Formula & Symmetry & Case & Theory & Result \\
\hline
AsK2Li & P63/mmc & - & PET-MAD-S 1.6 (machine-learned potential) & bulk modulus 16 GPa \\
chromium orthoniobate & Cmmm & - & RPBE & volume 11.2 Å³/atom \\
CaFe4MgO8 & R3m & - & PBE & volume 11.3 Å³/atom \\
ordered Ge0.75Sn0.25 & P-4m2 & +2% biaxial strain in the (100) plane & MACE-MPA-0 (machine-learned potential) & energy relative to the unstrained cell 6.283 meV/atom; mean in-plane stress, positive in tension 1.875 GPa \\